Calculated properties

PET-OMat-S (machine-learned potential) predicts that CFKO3Zn in P-6m2 has a frequency of the lowest Γ-point optical mode (negative values denote imaginary frequencies) of -327.9 cm-1.
PBEsol gives N2OTi2 in Cmc21 a volume of 16 A^3/atom.